{"formula": "Pd2Au2Zn3", "sg": "C2/m", "xc": "DFT-r2SCAN", "ε_1 at 633 nm": -11, "optical dielectric constant (imaginary part, 633 nm)": 12}
{"formula": "monoclinic Ni4Ge3Si", "sg": "Pm", "xc": "DFT-r2SCAN", "ε_1 at 633 nm": 3.2, "optical dielectric constant (imaginary part, 633 nm)": 24}
{"formula": "hexagonal YMgZn", "sg": "P-62m", "xc": "DFT-r2SCAN", "ε_1 at 633 nm": -14, "optical dielectric constant (imaginary part, 633 nm)": 18}
{"formula": "tetragonal CuGa2Se4", "sg": "P-42m", "xc": "DFT-r2SCAN", "ε_1 at 633 nm": 4.8, "optical dielectric constant (imaginary part, 633 nm)": 1.5}
{"formula": "wilkmanite (trinickel tetraselenide)", "sg": "C2/m", "xc": "DFT-r2SCAN", "ε_1 at 633 nm": -8.9, "optical dielectric constant (imaginary part, 633 nm)": 19}
{"formula": "cubic Ti2WAl", "sg": "Fm-3m", "xc": "DFT-r2SCAN", "ε_1 at 633 nm": 0.85, "optical dielectric constant (imaginary part, 633 nm)": 26}
{"formula": "orthorhombic Pt3Sn2Bi", "sg": "Cmcm", "xc": "DFT-r2SCAN", "ε_1 at 633 nm": -12, "optical dielectric constant (imaginary part, 633 nm)": 19}
{"formula": "monoclinic V5Pt", "sg": "C2/m", "xc": "DFT-r2SCAN", "ε_1 at 633 nm": -7.0, "optical dielectric constant (imaginary part, 633 nm)": 28}
{"formula": "orthorhombic Rh8GeSb2", "sg": "Immm", "xc": "DFT-r2SCAN", "ε_1 at 633 nm": -10, "optical dielectric constant (imaginary part, 633 nm)": 38}
{"formula": "Mg3Au4Zn7", "sg": "C2/m", "xc": "DFT-r2SCAN", "ε_1 at 633 nm": -17, "optical dielectric constant (imaginary part, 633 nm)": 22}
{"formula": "V5P3", "sg": "P63/mcm", "xc": "DFT-r2SCAN", "ε_1 at 633 nm": 0.88, "optical dielectric constant (imaginary part, 633 nm)": 27}
{"formula": "HfCrCo", "sg": "Imma", "xc": "DFT-r2SCAN", "ε_1 at 633 nm": 4.7, "optical dielectric constant (imaginary part, 633 nm)": 27}
{"formula": "BaPdPtAu3", "sg": "P-6m2", "xc": "DFT-r2SCAN", "ε_1 at 633 nm": -3.1, "optical dielectric constant (imaginary part, 633 nm)": 14}
{"formula": "trigonal SrMgPt2Ge2", "sg": "P-3m1", "xc": "DFT-r2SCAN", "ε_1 at 633 nm": -3.9, "optical dielectric constant (imaginary part, 633 nm)": 8.2}
{"formula": "orthorhombic Cu2Au3Zn4", "sg": "Immm", "xc": "DFT-r2SCAN", "ε_1 at 633 nm": -16, "optical dielectric constant (imaginary part, 633 nm)": 7.1}
{"formula": "orthorhombic Sc6MgZn5", "sg": "Immm", "xc": "DFT-r2SCAN", "ε_1 at 633 nm": 0.65, "optical dielectric constant (imaginary part, 633 nm)": 17}
{"formula": "YMg2Al2", "sg": "I4/mmm", "xc": "DFT-r2SCAN", "ε_1 at 633 nm": -8.3, "optical dielectric constant (imaginary part, 633 nm)": 20}
{"formula": "tetragonal Zr6IrAu", "sg": "I4/mmm", "xc": "DFT-r2SCAN", "ε_1 at 633 nm": -8.6, "optical dielectric constant (imaginary part, 633 nm)": 26}
{"formula": "ScTa4C5", "sg": "R-3m", "xc": "DFT-r2SCAN", "ε_1 at 633 nm": -1.3, "optical dielectric constant (imaginary part, 633 nm)": 8.7}
{"formula": "trigonal Sn3As2Te6", "sg": "P-3", "xc": "r2SCAN+rVV10", "ε_1 at 633 nm": 14, "optical dielectric constant (imaginary part, 633 nm)": 20}
{"formula": "HoIr", "sg": "Pm-3m", "xc": "DFT-r2SCAN", "ε_1 at 633 nm": -9.9, "optical dielectric constant (imaginary part, 633 nm)": 12}
{"formula": "orthorhombic Ti2Ir5Pt", "sg": "Pbam", "xc": "DFT-r2SCAN", "ε_1 at 633 nm": 24, "optical dielectric constant (imaginary part, 633 nm)": 40}
{"formula": "Sr3Pt3Sn", "sg": "Cmcm", "xc": "DFT-r2SCAN", "ε_1 at 633 nm": -0.97, "optical dielectric constant (imaginary part, 633 nm)": 12}
{"formula": "Ca2Ni3Ga2", "sg": "C2/m", "xc": "DFT-r2SCAN", "ε_1 at 633 nm": -5.1, "optical dielectric constant (imaginary part, 633 nm)": 13}